{"formula": "ordered In0.5Ga0.5BN2", "sg": "No. 156", "xc": "DFT (PBEsol)", "remark": "doubtful", "mean electronic relative permittivity": 7.509, "long-wavelength refractive index (mean over directions)": 2.740}
{"formula": "Tl2GeClBr3", "sg": "No. 71", "xc": "DFT (PBEsol)", "remark": "doubtful", "mean electronic relative permittivity": 9.240, "extinction coefficient at 589 nm": 0.388, "refractive index at 193 nm": 1.101, "long-wavelength refractive index (mean over directions)": 3.040}